Computed values

tetragonal TeSe3 in P4/mmm, no. 123, +1.6% [001] uniaxial strain, lateral dimensions fixed by r2SCAN -> lowest zone-centre optic mode frequency (negative when imaginary) 62.65 cm^-1
MoCl3, 2D slab by HSE06@PBE (remark: not the ground state) -> net magnetic moment μ 0.25 Bohr magnetons per atom
trigonal Ge2SbAlTe5 in P3m1, no. 156, biaxially strained by +2% in the (0001) plane, cell otherwise fixed by rev-vdW-DF2 -> ΔE vs. the undeformed cell 6.855 meV/atom, average in-plane stress (tensile positive) 1.900 GPa
rhombohedral V3Na2Cl8 in R-3m, no. 166 by PBE (remark: not the ground state) -> electron band mass 1.44 m_e
monoclinic ordered GaP0.375As0.375Sb0.25 in Pm, no. 6 by PBEsol -> V/N 23.0 Å³/atom
IrPdGe2 in P21 by PBE (remark: doubtful: it includes the strain energy of another functional's geometry) -> formation energy per atom -0.22 eV/atom
B2 FeCo by PBEsol (remark: doubtful: the cells may differ in a second way, such as a distortion that only some of them made, so their differences needn't come from the stated change) -> density of states N(E) averaged over approximately EF ± 0.4 eV 0.716 states/eV per atom, spin polarization ratio near the Fermi energy -56.66 %, largest atomic spin magnetic moment 2.758 μ_B [measured: ordered moment = 2.9 μB (for Fe, ordered alloy, neutron diffraction and magnetometer)]
V3GeS4O in P-6m2 by SCAN (remark: doubtful: it includes the strain energy of another functional's geometry) -> formation energy per atom -0.83 eV/atom